According to detailed balance with unit sticking on optB88-vdW//rev-vdW-DF2, adsorbed Br atom on HfN(100) with mixed Hf–N termination (remark: the same calculation in rev-vdW-DF2 missed its lab check on binding energies; the program warned about an electronic state) has a log10 of the desorption rate constant in s⁻¹ (200 °C) of -32.0, a log10 of the desorption rate constant in s⁻¹ (300 °C) of -24.0 and a log10 of the desorption rate constant in s⁻¹ (400 °C) of -18.4.

According to detailed balance with unit sticking on r2SCAN+rVV10//rev-vdW-DF2, Al(CH₃)F₂* on Al/Co-terminated CoAl(110) (remark: the same calculation in rev-vdW-DF2 missed its lab check on binding energies; some starts fell apart, so it may be short-lived; the slab's lower magnetic state isn't used) has a log10 of the desorption rate constant in s⁻¹ (200 °C) of -1.6, a log10 of the desorption rate constant in s⁻¹ (300 °C) of 1.7 and a log10 of the desorption rate constant in s⁻¹ (400 °C) of 4.0.

According to detailed balance with unit sticking on RPBE//rev-vdW-DF2, MoOCl₂ on Mo(321) (remark: the same calculation in rev-vdW-DF2 missed its lab check on binding energies; some starts fell apart, so it may be short-lived) has a log10 of the desorption rate constant in s⁻¹ (200 °C) of -27.4, a log10 of the desorption rate constant in s⁻¹ (300 °C) of -19.3 and a log10 of the desorption rate constant in s⁻¹ (400 °C) of -13.7.

According to detailed balance with unit sticking on rev-vdW-DF2, Ni(iPr-dad)2 adsorbed on Ni/Si-terminated NiSi(111) (iPr-dad: 1,4-diisopropyl-1,4-diazabutadiene) (remark: this method missed its lab check on binding energies) has a log10 of the desorption rate constant in s⁻¹ (200 °C) of 1.4, a log10 of the desorption rate constant in s⁻¹ (300 °C) of 4.7 and a log10 of the desorption rate constant in s⁻¹ (400 °C) of 7.0.